Simulation summary

Task: estimate the DFT (PBEsol) result for v_O[0] (next to 1 Al and 2 Nb) in AlNbO₄ (Pbcn) (48-atom supercell, elemental reference states).
Answer: formation enthalpy 6.09 eV